Calculated properties

| formula | symmetry | case | theory | remark | result |
|---|---|---|---|---|---|
| Pca2_1 ZrO₂ (001) slab in vacuum (4 cation layers) | - | P along c, 1 F⁻ adsorbed on the P+ surface and 1 F substituting for O on the P− surface per 27 Å² | r2SCAN+rVV10 | not checked against measurements | specific surface energy (mean of both faces, relative to the crystal and free HF and H2O at 0 K) 1.18 J m⁻²; relative energy ΔE with the bulk m-phase (P21/c) and isolated HF and H₂O at 0 K as reference states 526.1 meV per cation; bulk energy of the parent phase with respect to monoclinic P21/c bulk 34.8 meV per cation; vacuum level difference between the polar faces (positive minus negative) -1.13 eV |
| Pca2_1 HfO₂ (010) slab in vacuum (3 cation layers) | - | polar c axis, bare surfaces | one-shot HSE06 on r2SCAN+rVV10 orbitals and geometries | not checked against measurements; it may have no barrier to the lower form; only metastable | specific surface energy (mean of both faces) 2.27 J m⁻²; ΔE vs. bulk monoclinic (P21/c) 1315.2 meV per cation |
| a free-standing (111) film of 5 cation layers cut from polar orthorhombic (Pca21) Hf0.5Zr0.5O2 | - | polar axis c, Hf and Zr in alternate planes, with 1 × (NH2⁻ added on the positive face and H⁺ added on the negative face) per 45 Å² cell | one-shot HSE06 on r2SCAN+rVV10 orbitals and geometries | not checked against measurements | specific surface energy (mean of both faces, relative to the crystal and free NH3 at 0 K) 1.02 J m⁻²; ΔE vs. bulk m-phase (P21/c) and free NH₃ at 0 K 356.3 meV per cation; bulk energy of the parent phase with respect to monoclinic P21/c bulk 66.1 meV per cation; ΔE per surface charge pair added by NH₃ uptake, vs. the bare slab (negative if favorable) -1.536 eV |
| cubic Mo | Im3̄m | (3 2 1̄) surface plane, vicinal to (110), no surface reconstruction | RPBE on rescaled PBEsol geometries | not checked against measurements | specific surface energy 2.82 J m⁻² |